Compound & Symmetry & experiment & Method & Remark & Theoretical band gap Eg [eV] \\
\hline
Al2GeTe & I-42d & - & DD-RSH-CAM with spin-orbit coupling & - & 1.52 \\
RbScO2 (rubidium scandium oxide) & R-3m & - & DFT-HSE06 & - & 4.93 \\
Au2O7Se2 & Pba2 & - & DD-r2SCANH with spin-orbit coupling & - & 3.53 \\
CoIn12V3O28 (cobalt indium vanadium oxide) & Imm2 & - & DFT-HSE06 & - & 1.49 \\
In20La12O47S & P1 & - & DFT-HSE06 & - & 3.22 \\
La2Bi intermetallic & I4/mmm & - & DFT-r2SCAN & - & 0.00 \\
InAsTe3 & P21/m & - & DFT-HSE06 & - & 0.10 \\
Fe2Ga3 & P-3m1 & - & DFT-r2SCAN & - & 0.00 \\
bismuth orthoniobate & Pbcn & BiNbO4 (phase not stated): band gap 3.5 eV & DD-r2SCANH with spin-orbit coupling & - & 3.64 \\
AgHg2GaS4 (silver mercury gallium sulfide) & I-42m & - & QSGW & - & 1.65 \\
TbAlSn2O7 (terbium aluminum tin oxide) & P21/c & - & DFT-HSE06 & 4f levels left out & 4.00 \\
ruarsite (RuAsS) & P21/c & optical gap 1.2 eV (arsenopyrite type, 298 K, approximate, diffuse reflectance) & DFT-HSE06 & - & 1.59 \\
RbTiTaO5 (rubidium titanium tantalum oxide) & Pnma & - & DFT-HSE06 & - & 4.75 \\
CoGa8Sn7F40 (cobalt gallium tin fluoride) & C2 & - & DFT-r2SCAN & - & 2.19 \\
HgCu2SiSe2S2 & C2 & - & G0W0 with spin-orbit coupling & - & 0.78 \\
PbMgCdO4 & Imma & - & DFT-HSE06 & - & 2.07 \\